cubic NbMnF₆ (space group Fm3̄m) / r2SCAN+U / formation energy -3.15 eV/atom
rhombohedral WScO₃ (space group R3c) / r2SCAN+U / formation energy -2.72 eV/atom